PBEsol predicts that the band of the Mo-Cl stretch of Cl bonded to Mo (mixed with the skeletal bend at Hf bonded to N and six O; one mode per cell) at the reacting site after the step N-H* + MoO2Cl2 → N-MoO2Cl* + HCl on aminated monoclinic HfO$_2$(001) with 3.8 bridging NH$_2$ and 3.8 bridging OH per square nanometre (1.1 nm² cell) (remark: such values missed their lab check in r2SCAN+rVV10; the product may have lower forms; less sure, as it couples to atoms that were held) has a wave number (harmonic) of 324 cm^-1.
HSE06//r²SCAN+rVV10 gives a single Ni adatom on monolayer 1T-HfSe2 (remark: the same calculation in r2SCAN+rVV10 missed its lab check on barriers) an adatom migration barrier for hopping in the most favorable direction of 0.943 eV.
HSE06 on r²SCAN+rVV10 geometries gives an SnS-type monolayer of Sn$_2$SSe (Sn and S above, Sn and Se below) (uniform polarization reversal at fixed lattice) (remark: not checked against measurements; not at this method's own saddle) a ferroelectric switching barrier of 111.83 meV per 4-atom cell.
HSE06 on r²SCAN geometries predicts that an O atom (bonded to 1 In and 3 Zn; 3.48 Å from the defect) at two interstitial H from a split H2 (charge 0; as one H on metal and a hydroxyl; the metals nearest to either H are Zn at 1.7 Å, In at 2.1 Å, Zn at 2.5 Å, Zn at 2.5 Å and In at 2.7 Å) in amorphous InGaZnO4 (cooled at 270 K/ps) (remark: such values missed their lab check; a learned potential made the glass) has a ¹⁷O C_Q of 1.58 MHz.
r2SCAN gives Al on Si's site next to Mg on Si's site in alpha-quartz SiO2 (space group P3221) (in its lowest form at each charge) (remark: the pair may not be bound; the supercell may bias an open shell's anisotropy; not checked against measurements) a P$_{min}$ (q = -2, E$_F$ at VBM), lowest principal value of the elastic dipole tensor P$_{ij}$ (P > 0 for expansion) of 1.5 eV, a median eigenvalue of P$_{ij}$ for q = -2 and E$_F$ = E$_v$ (positive = lattice expansion) of 4.5 eV and a maximum principal elastic dipole, charge -2, E$_F$ − E$_{VBM}$ = 0 (positive for expansion) of 9.5 eV.
r²SCAN-D4//ωB97X-D3(BJ) gives the gas-phase conversion of Al(CH$_3$)$_2$Cl to Al(CH$_3$)$_2$Br via protonolysis by HBr with release of HCl an enthalpy of reaction at 298 K of 1.9 kJ/mol.
r²SCAN on r²SCAN+rVV10 geometries gives a C atom (bonded to N and Al of the surface) of reacted CF2 (split into C (on Al and N) and 2 × F (on Al)) on AlN(0001), with three F for every four top Al atoms (coverage 1.00 per nm²) (remark: the slab has an unscreened polarization field; other products may be lower) a Bader atomic charge q(C) in the electronic ground state of 0.68 e.
r²SCAN+rVV10 gives the band of the Si-C stretch of CH3 bonded to Si (one mode per cell) at the reacting site after the step Ga(CH3)3(g) → Ga(CH3)2* + CH3* (at two bonded surface atoms (bare Si and bare Si)) on otherwise H-covered Si(110) (1.3 nm² cell) (remark: the product may have lower forms) a wave number (harmonic) of 679 cm^-1 and a harmonic wavenumber after deuteration (H → D) of 632 cm^-1.